Simulation summary

Crystal & Space group & System & experimental value & Functional & Electrical resistivity at 300 K [μΩ-cm] \\
\hline
tetragonal Ta$_{5}$Mo$_{3}$ & P4/mmm, no. 123 & - & - & r2SCAN meta-GGA & 12 \\
Ga2NAs & P3m1 & -1% biaxial strain in the (0001) plane & - & DFT (PBEsol) & 37 \\
trigonal Ta$_{2}$V$_{2}$CN & P-3m1, no. 164 & - & - & r2SCAN meta-GGA & 24 \\
cubic PtAg$_{3}$ & Pm-3m, no. 221 & - & - & r2SCAN meta-GGA & 3 \\
body-centered cubic Na & - & - & resistivity 4.27 μΩ cm (bcc, 273 K) & r2SCAN meta-GGA & 3 \\
orthorhombic Sc$_{2}$Pd$_{2}$Zn & Immm, no. 71 & - & - & r2SCAN meta-GGA & 28 \\
tetragonal TiGaAl & P4/nmm, no. 129 & on the lattice of HfGaAl & - & DFT (PBEsol) & 39 \\
tetragonal Sc$_{2}$HfIn$_{3}$ & P4/mmm, no. 123 & - & - & DFT (PBEsol) & 24 \\
tetragonal Rh$_{2}$PdAl$_{3}$ & P4/mmm, no. 123 & - & - & DFT (PBEsol) & 10 \\
Ca2ZnGa3Al4 & P-4m2 & - & - & DFT (PBEsol) & 24 \\
La3GeTe2 & P-3m1 & - & - & r2SCAN meta-GGA & 36 \\
monoclinic YNi$_{3}$ZnAl & P2/m, no. 10 & on the lattice of CaNi3ZnAl & - & DFT (PBEsol) & 15 \\